Task: estimate the MEAM (force field) result for the (110) facet of tetragonal NiAl<sub>4</sub> [I4/m, No. 87] (slab thickness = 17.3 Å).
Answer: E<sub>surf</sub> 1.26 J m-2

Q: What does PET-OMat-S (machine-learned potential) give for the (10-11) surface of rhombohedral Bi [R-3m] (11.3 Å film)?
A: The E<sub>surf</sub> is 0.28 J m-2.
Experimentally, Bi (phase not stated) has a mean surface energy of 0.55 J/m² (523 K, approximate value).